Crystal  Case  Functional  Remark  Ge 2p core-level shift relative to the mean binding energy inside defect-free Ge [eV]  Ge 2p ΔBE (initial-state part, ref. mean BE inside the Ge without the defect) [eV]  Screening contribution to the Ge 2p binding-energy shift with respect to the average inside the germanium without the defect [eV]
GeO2/Ge(001)  Ge atom (bonded to 3 O at 1.75 to 1.76 Å and 1 Ge at 2.47 Å; 1.4 Å from the defect's centre; 1.0 Å into the amorphous GeO2 from the interface) at an O vacancy (charge 0; 0.1 Å into the amorphous GeO2 from the interface) in a stack  PBEsol ΔSCF on HSE06 geometries  atoms' shifts narrowly missed their lab check; one small model of the interface; includes this model's interface dipole  1.15  0.11  1.04